Task: estimate the DFT (r2SCAN) result for orthorhombic Ti$_2$VSn (space group Ama2, orthorhombic).
Answer: shortest Ti–Ti bond length 2.54 Å, shortest Ti–V bond length 2.55 Å and shortest Ti–Sn bond length 2.87 Å

Task: estimate the DFT (r2SCAN) result for orthorhombic La$_2$Mg$_4$PdCu (space group Amm2, orthorhombic).
Answer: shortest Mg–Cu bond length 2.78 Å, shortest Mg–Pd bond length 2.83 Å, shortest La–Pd bond length 2.90 Å and shortest La–Cu bond length 2.97 Å